Calculated properties

With revPBE, we obtain for ordered Ta0.5Nb0.5VO5 in Pm, no. 6 (+1% uniaxial strain along [010]) an electron effective mass m* of 2.27 m0.

With PBEsol, we obtain for Ba2YPaO6 in Fm-3m, no. 225 (at 10 GPa) (remark: doubtful) an electron effective mass m* of 5.86 m0.

Calculations on YScIn2N4 in Fmmm, no. 69 (-1.5% uniaxial strain along [010]) with PBE yield an electron effective mass m* of 0.19 m0.

With PBEsol, we obtain for cubic perovskite CsCdF3 in Pm-3m, no. 221 (-0.8% biaxial strain in the (001) plane) an electron effective mass m* of 0.40 m0.

With PBEsol, we obtain for AgSeVO5 in Pbcm (remark: doubtful) an electron effective mass m* of 0.87 m0.

Calculations on NaPF4 in Cmcm, no. 63 (on the lattice of NaBF4) with PBE+D3(BJ) yield an electron effective mass m* of 1.39 m0.

With r2SCAN+rVV10, we obtain for PtGeO2 in P4mm, no. 99 (remark: doubtful) an electron effective mass m* of 0.40 m0.

Calculations on ordered CsTa0.5Nb0.5O3 in Pmm2, no. 25 (-2.4% biaxial strain in the (001) plane) with WC yield an electron effective mass m* of 0.50 m0.

Calculations on YTaO4 in I-4m2, no. 119 with WC (remark: doubtful) yield an electron effective mass m* of 0.48 m0.

With rSCAN, we obtain for Cs3YBr6 in Fm-3m, no. 225 an electron effective mass m* of 0.40 m0.

With r2SCAN, we obtain for BaSrHfSnO6 in Pmmm an electron effective mass m* of 0.36 m0.

Calculations on In2Ga5P7 in R3m, no. 160 (+1.5% biaxial strain in the (0001) plane, other dimensions held) with PBE yield an electron effective mass m* of 0.07 m0.

With GLLB-SC, we obtain for cubic AlN in F-43m, no. 216 (+2% biaxial strain in the (111) plane) (remark: doubtful) an electron effective mass m* of 0.29 m0.

With PBE, we obtain for Al5P3As2 in I-4m2 (remark: doubtful) an electron effective mass m* of 0.34 m0.

Calculations on SrTiO3 in R3m, no. 160 with LAK (remark: doubtful) yield an electron effective mass m* of 0.65 m0. Experiment gives SrTiO3 (Pm-3m) an electron mass of 1.3 m_e (density-of-states, degenerate n-type, Schottky barrier tunnelling).

Calculations on a freestanding sheet of PbCl2 with PBE yield an electron effective mass m* of 0.45 m0.